First-principles data

transition-state theory on r2SCAN+rVV10 run on Ru/Cu(110) (single adatom, 1.5% biaxial tensile strain) (remark: not checked against measurements; the adatom is metastable, as it's lower once it enters or rearranges the surface) finished: rate constant k_hop(25 °C) per path, easiest direction = 25000 s⁻¹, rate constant k_hop(100 °C) per path, easiest direction = 1e+06 s⁻¹, rate constant k_hop(250 °C) per path, easiest direction = 6.9e+07 s⁻¹, rate constant k_hop(400 °C) per path, easiest direction = 7.2e+08 s⁻¹
transition-state theory on r2SCAN+rVV10 run on a single Co adatom on one layer of pseudomorphic Cu on Ru(0001) (remark: not checked against measurements; the added element's arrangement is assumed; only a scale, as the barrier is under 3 kT) finished: rate constant k_hop(25 °C) per path, easiest direction = 1.5e+11 s⁻¹, rate constant k_hop(100 °C) per path, easiest direction = 2.6e+11 s⁻¹, rate constant k_hop(250 °C) per path, easiest direction = 5e+11 s⁻¹, rate constant k_hop(400 °C) per path, easiest direction = 7.2e+11 s⁻¹
transition-state theory on RPBE with r2SCAN+rVV10's prefactor run on a single Co adatom on one layer of pseudomorphic Ag on Mo(110) (remark: not checked against measurements; the clean slab's structure differs between functionals; the added element's arrangement is assumed) finished: rate constant k_hop(25 °C) per path, easiest direction = 2.7e+08 s⁻¹, rate constant k_hop(100 °C) per path, easiest direction = 1.7e+09 s⁻¹, rate constant k_hop(250 °C) per path, easiest direction = 1.4e+10 s⁻¹, rate constant k_hop(400 °C) per path, easiest direction = 4.3e+10 s⁻¹
transition-state theory on r2SCAN+rVV10 run on a single W adatom on W(110) with In in a quarter of its top layer (remark: not checked against measurements; the adatom is metastable, as it's lower once it enters or rearranges the surface; the added element's arrangement is assumed) finished: rate constant k_hop(25 °C) per path, easiest direction = 5e-33 s⁻¹, rate constant k_hop(100 °C) per path, easiest direction = 5.7e-24 s⁻¹, rate constant k_hop(250 °C) per path, easiest direction = 1.2e-13 s⁻¹, rate constant k_hop(400 °C) per path, easiest direction = 6.5e-08 s⁻¹
transition-state theory on rev-vdW-DF2 with r2SCAN+rVV10's prefactor run on a single Ta adatom on bare TiN(100) (remark: the same calculation in r2SCAN+rVV10 missed its lab check on barriers; the program warned about an electronic state) finished: rate constant k_hop(25 °C) per path, easiest direction = 3.1e+06 s⁻¹, rate constant k_hop(100 °C) per path, easiest direction = 4.3e+07 s⁻¹, rate constant k_hop(250 °C) per path, easiest direction = 8.6e+08 s⁻¹, rate constant k_hop(400 °C) per path, easiest direction = 4.6e+09 s⁻¹
transition-state theory on PBEsol with r2SCAN+rVV10's prefactor run on single Mo adatom on a coherently strained W bilayer on a substrate of Ta(110) (remark: not checked against measurements; the added element's arrangement is assumed) finished: rate constant k_hop(25 °C) per path, easiest direction = 0.0073 s⁻¹, rate constant k_hop(100 °C) per path, easiest direction = 5.7 s⁻¹, rate constant k_hop(250 °C) per path, easiest direction = 11000 s⁻¹, rate constant k_hop(400 °C) per path, easiest direction = 740000 s⁻¹
transition-state theory on r2SCAN+rVV10 with RPBE's prefactor run on Ru monomer on Co(0001) with a quarter of the first-layer atoms replaced by Mn (remark: not checked against measurements; functionals disagree on its spin; the added element's arrangement is assumed) finished: rate constant k_hop(25 °C) per path, easiest direction = 4.7e-08 s⁻¹, rate constant k_hop(100 °C) per path, easiest direction = 0.00045 s⁻¹, rate constant k_hop(250 °C) per path, easiest direction = 16 s⁻¹, rate constant k_hop(400 °C) per path, easiest direction = 5200 s⁻¹
transition-state theory on PBEsol run on single Rh adatom on the Rh_0.75Zr_0.25 surface alloy on Rh(111) (alloyed in the top layer only) (remark: not checked against measurements; the added element's arrangement is assumed) finished: rate constant k_hop(25 °C) per path, easiest direction = 160000 s⁻¹, rate constant k_hop(100 °C) per path, easiest direction = 4.4e+06 s⁻¹, rate constant k_hop(250 °C) per path, easiest direction = 1.8e+08 s⁻¹, rate constant k_hop(400 °C) per path, easiest direction = 1.4e+09 s⁻¹